Calculated properties

## P6_422 TaSi2(10-11)/P-4m2 InGaSb2(100) [zincblende (110)] junction
r²SCAN+rVV10 results
remark: this method failed a lab check: work of separation
work of separation: 1.27 J/m²

## F-43m GaP(110) on Fm-3m K2S(110)
r²SCAN+rVV10 results
work of separation: 0.68 J/m²
shortest distance across: 2.34 Å
interface dipole: 2.82 eV

## Fd-3m Bi2Ir2O7(100)/R-3c Cr2O3(01-12) junction
r²SCAN+rVV10 results
remark: this method failed a lab check: work of separation
work of separation: 1.31 J/m²

## Ccce AuSn4(010) on Fm-3m PmPo(100)
r²SCAN+rVV10 results
work of separation: 1.19 J/m²
shortest distance across: 2.83 Å
contact potential: 1.05 eV